Computed values

formula, system, theory, remark, result
MoOCl4(ads) on NH-precovered Mo(110) with a NH areal density of 10.7 × 10^14 cm⁻², surface cell area 1.12 nm², rev-vdW-DF2, "the layer rearranges into a higher form than its reference, and a lower one may exist", sum of net atomic Bader charges over the adsorbate -1.84 e; Δφ on adsorption 2.08 eV; maximum harmonic vibrational wavenumber of the adsorbate 528 cm-1
C2H2 adsorbed on Rh(111) precovered with 4.0 N per nm², 1.01 nm² cell, rev-vdW-DF2, -, sum of net atomic Bader charges over the adsorbate -0.23 e; Δφ on adsorption -0.39 eV; maximum harmonic vibrational wavenumber of the adsorbate 3037 cm-1
atomic H adsorbed on amorphous SiO2 with 4.1 Si-CH3 per nm², coverage of 0.69 nm⁻², r2SCAN+rVV10, "one small patch, and a learned potential made the glass; at best metastable, as a reacted form is lower in r2SCAN+rVV10", "adsorbate charge state from Bader charge analysis (net charge, electron gain negative) 0.01 e; vacuum level shift upon adsorption 0.01 eV; size of the Hirshfeld-partitioned spin moment on the adsorbed species 0.84 Bohr magnetons"
adsorbed Co(CO)3(NO) on clean NiAl(110), "intact molecule, surface coverage 1.08 nm^-2", r2SCAN+rVV10, -, "adsorbate charge state from Bader charge analysis (net charge, electron gain negative) -1.98 e; ΔΦ 0.41 eV"
pyridine adsorbed on amorphous Al2O3 with 7.2 F per nm², "intact molecule, surface coverage 0.90 nm^-2", r2SCAN+rVV10, "one small patch, and a learned potential made the glass; the surface is metastable, as it has a lower form", "adsorbate charge state from Bader charge analysis (net charge, electron gain negative) 0.06 e; vacuum level shift upon adsorption -1.62 eV"
CH3NCH adsorbed at the Ru/Si-terminated (110) face of CsCl-type RuSi, -, rev-vdW-DF2, -, sum of net atomic Bader charges over the adsorbate -0.27 e; work function change upon adsorption at one adsorbate per 0.97 nm² -0.77 eV; maximum harmonic vibrational wavenumber of the adsorbate 3002 cm-1
SiH3(NMe2) adsorbed on amorphous Si3N4 with 4.3 NH2 and 4.3 NH per nm², "coverage 0.86 per nm², intact", r2SCAN+rVV10, "one small patch, and a learned potential made the glass; the surface is metastable, as it has a lower form", "adsorbate charge state from Bader charge analysis (net charge, electron gain negative) -0.02 e; vacuum level shift upon adsorption 0.15 eV"
Cp adsorbed on Al/Rh-terminated RhAl(110), -, rev-vdW-DF2, -, sum of net atomic Bader charges over the adsorbate -0.42 e; work function change upon adsorption at one adsorbate per 1.01 nm² -0.62 eV; maximum harmonic vibrational wavenumber of the adsorbate 3123 cm-1
adsorbed CH3C(CH)CH on Al/Ir-terminated IrAl(110), -, rev-vdW-DF2, -, sum of net atomic Bader charges over the adsorbate -0.35 e; work function change upon adsorption at one adsorbate per 1.02 nm² -0.54 eV; maximum harmonic vibrational wavenumber of the adsorbate 3018 cm-1
"HI/MoSi2(112) adsorption system (tetragonal phase, Si-terminated, 7.3 Si/nm² preadsorbed)", surface cell area 1.24 nm², rev-vdW-DF2, an adsorbed state may be short-lived; the search may have missed a lower arrangement of the layer, sum of net atomic Bader charges over the adsorbate -0.18 e; Δφ on adsorption 0.16 eV; maximum harmonic vibrational wavenumber of the adsorbate 1016 cm-1
SiICH3 on Si-terminated TaSi2(10-12), -, rev-vdW-DF2, "some starts fell apart, so it may be short-lived", sum of net atomic Bader charges over the adsorbate -0.14 e; work function change upon adsorption at one adsorbate per 1.53 nm² -0.43 eV; maximum harmonic vibrational wavenumber of the adsorbate 3034 cm-1
"MeNH2 adsorbed on fluorinated monoclinic HfO2(-111), with 18.3 F per nm²", "coverage 0.76 per nm², intact", r2SCAN+rVV10, "the surface is metastable, as it has a lower form; a bond of the surface opens", "adsorbate charge state from Bader charge analysis (net charge, electron gain negative) 0.16 e; vacuum level shift upon adsorption -0.59 eV"
CHCHC adsorbed on the Ru(0001) surface precovered with 11.8 × 10^14 O atoms/cm², surface cell area 1.02 nm², rev-vdW-DF2, "the layer rearranges into a higher form than its reference, and a lower one may exist", sum of net atomic Bader charges over the adsorbate -0.47 e; Δφ on adsorption -0.62 eV; maximum harmonic vibrational wavenumber of the adsorbate 3049 cm-1
adsorbed SiHCl2 on the silicon-terminated (111) surface of C54-phase TiSi2 already bearing 8.8 bromine adatoms per square nanometer, surface cell area 1.36 nm², rev-vdW-DF2, "the surface itself rearranges; the layer rearranges into a higher form than its reference, and a lower one may exist; an adsorbed state may be short-lived; the layer has a lower arrangement that the search missed; the search may have missed a lower arrangement of the layer; may include a further rebuilding of the surface; the layer is metastable", sum of net atomic Bader charges over the adsorbate 0.12 e; Δφ on adsorption -0.01 eV; maximum harmonic vibrational wavenumber of the adsorbate 2184 cm-1
Al-terminated Al3Ti(110) with an adsorbed Ti atom, -, rev-vdW-DF2, -, sum of net atomic Bader charges over the adsorbate 0.53 e; work function change upon adsorption at one adsorbate per 1.4 nm² -0.21 eV; maximum harmonic vibrational wavenumber of the adsorbate 187 cm-1
Ta(C2H5)(CH3)3Cl on Al-terminated Al3Ta(110), -, rev-vdW-DF2, -, sum of net atomic Bader charges over the adsorbate -1.95 e; work function change upon adsorption at one adsorbate per 1.4 nm² -0.30 eV; maximum harmonic vibrational wavenumber of the adsorbate 3008 cm-1
CH2C(O)CHCCHC/Ir(111) adsorption system, -, rev-vdW-DF2, -, sum of net atomic Bader charges over the adsorbate -0.94 e; work function change upon adsorption at one adsorbate per 1.03 nm² -0.76 eV; maximum harmonic vibrational wavenumber of the adsorbate 3066 cm-1
CH3CC adsorbed on Si-terminated MnP-type RhSi(011) (axes b < a < c), -, rev-vdW-DF2, -, sum of net atomic Bader charges over the adsorbate -1.61 e; work function change upon adsorption at one adsorbate per 1.58 nm² -0.22 eV; maximum harmonic vibrational wavenumber of the adsorbate 3012 cm-1
"acetylacetone (enol) adsorbed on hydroxylated bixbyite Y2O3(111), with 3.1 bridging OH per nm²", "intact molecule, surface coverage 0.52 nm^-2", r2SCAN+rVV10, "at best metastable, as a reacted form is lower in r2SCAN+rVV10", "adsorbate charge state from Bader charge analysis (net charge, electron gain negative) -0.33 e; vacuum level shift upon adsorption 0.18 eV"
CH2C(O)CHC(CH2)O/Co(0001) adsorption system, -, rev-vdW-DF2, -, sum of net atomic Bader charges over the adsorbate -1.53 e; work function change upon adsorption at one adsorbate per 0.85 nm² -0.70 eV; maximum harmonic vibrational wavenumber of the adsorbate 3041 cm-1
"Hf(NEt2)4 adsorbed on W(110), with half a layer of O in threefold hollows (2×1)", "intact molecule, surface coverage 0.59 nm^-2", r2SCAN+rVV10, -, "adsorbate charge state from Bader charge analysis (net charge, electron gain negative) 0.32 e; ΔΦ -1.02 eV"
CH3O/Ni(111) adsorption system, -, rev-vdW-DF2, -, sum of net atomic Bader charges over the adsorbate -0.49 e; work function change upon adsorption at one adsorbate per 0.85 nm² -0.67 eV; maximum harmonic vibrational wavenumber of the adsorbate 3016 cm-1
H2O2 on the fully Si–CH3 terminated Si(111) surface, "intact molecule, surface coverage 0.87 nm^-2", r2SCAN+rVV10, "at best metastable, as a reacted form is lower in r2SCAN+rVV10", "adsorbate charge state from Bader charge analysis (net charge, electron gain negative) -0.02 e; vacuum level shift upon adsorption 0.12 eV"
"ZnEt2 adsorbed on bare θ-TaN(0001), ending in Ta", "intact molecule, surface coverage 1.12 nm^-2", r2SCAN+rVV10, "the surface is metastable, as it has a lower form; at best metastable, as a reacted form is lower in r2SCAN+rVV10", "adsorbate charge state from Bader charge analysis (net charge, electron gain negative) -0.70 e; ΔΦ -0.45 eV"
AlMe3 adsorbed on bare α-MoO3(010), "coverage 0.77 per nm², intact", r2SCAN+rVV10, "the gap nearly closes, so it's sensitive to the cell and method; at best metastable, as a reacted form is lower in r2SCAN+rVV10", "adsorbate charge state from Bader charge analysis (net charge, electron gain negative) 0.36 e; vacuum level shift upon adsorption -0.06 eV"
CF adsorbed on a bare CoSi2(111) slab with a Si-Co-Si surface trilayer, "intact molecule, surface coverage 0.91 nm^-2", r2SCAN+rVV10, "at best metastable, as a reacted form is lower in r2SCAN+rVV10; a bond of the surface opens", "adsorbate charge state from Bader charge analysis (net charge, electron gain negative) -1.83 e; ΔΦ 0.11 eV; size of the Hirshfeld-partitioned spin moment on the adsorbed species 0.00 Bohr magnetons"
"GaEt3 adsorbed on hydroxylated bixbyite In2O3(111), with 3.4 bridging OH per nm²", "coverage 0.56 per nm², intact", r2SCAN+rVV10, "at best metastable, as a reacted form is lower in r2SCAN+rVV10", "adsorbate charge state from Bader charge analysis (net charge, electron gain negative) -0.07 e; vacuum level shift upon adsorption 0.35 eV"
Mo(N(CH3)2)N adsorbed on Mo/N-terminated β-Mo2N(001), -, rev-vdW-DF2, -, sum of net atomic Bader charges over the adsorbate -0.74 e; work function change upon adsorption at one adsorbate per 1.08 nm² -0.14 eV; maximum harmonic vibrational wavenumber of the adsorbate 3025 cm-1
Ti(OiPr)4 adsorbed on a free sheet of graphene, "intact molecule, surface coverage 0.68 nm^-2", r2SCAN+rVV10, -, "adsorbate charge state from Bader charge analysis (net charge, electron gain negative) -0.01 e; ΔΦ -0.52 eV"
adsorbed TiCl4 on clean In0.5Ga0.5As(110), "intact molecule, surface coverage 0.69 nm^-2", r2SCAN+rVV10, the alloy is an ordered stand-in, "adsorbate charge state from Bader charge analysis (net charge, electron gain negative) -0.46 e; vacuum level shift upon adsorption 0.44 eV"
SiCl2SiCl3 adsorbed on Ni/Si-terminated NiSi(010) (axes b < a < c), -, rev-vdW-DF2, -, sum of net atomic Bader charges over the adsorbate -0.73 e; work function change upon adsorption at one adsorbate per 1.16 nm² 0.52 eV; maximum harmonic vibrational wavenumber of the adsorbate 568 cm-1
CH3CH2CH2 adsorbed on N/Ti-terminated TiN(100), -, rev-vdW-DF2, -, sum of net atomic Bader charges over the adsorbate -0.53 e; work function change upon adsorption at one adsorbate per 1.07 nm² 0.30 eV; maximum harmonic vibrational wavenumber of the adsorbate 2997 cm-1